According to r2SCAN, YPt5 in Cmmm, No. 65 has a states at the Fermi level of 0.96 per eV per atom.